DFT results

When the Li2O(110) surface (space group No. 136) (film thickness 12.1 Å) is calculated with HSE, the theoretical minimum direct band gap is 3.222 eV.